Computed values

Task: estimate the DFT (PBEsol) result for CsVS2 (C2/c) (-2% uniaxial strain along [010]).
Answer: lattice constant a 7.379 Å, lattice constant b 12.02 Å, lattice constant c 5.540 Å, density 3.602 g/cm³, mean distance to the nearest neighbour 2.549 Å and shortest distance from S to its first shell of neighbours 2.220 Å